Crystal, Symmetry, System, Functional, Density of states N(E) averaged over approximately E_F ± 0.4 eV [states/eV per atom]
TiNi6Al, P4/mmm, -, GGA-PBEsol, 0.789
Sc4CuC2Sb, P-6m2, "gallium-for-antimony substitution, 1 in every 4 substituted", r²SCAN, 0.466